r²SCAN gives P at the coincidence-lattice interface of Ru(0001) on Ti(0001) (lowest-energy site, 1 solute per 1.01 nm², 16:13 coincidence of surface cells, 13.9° rotation, Ti strained 2.2% and 2.2%) (remark: an idealized interface, with no sites tried inside the Ti; a lower structure may exist) a shortest P-Ru distance from the solute of 2.33 angstrom, a shortest P-Ti distance from the solute of 2.35 angstrom and a Voronoi cell volume of the P solute of 12.6 Å^3.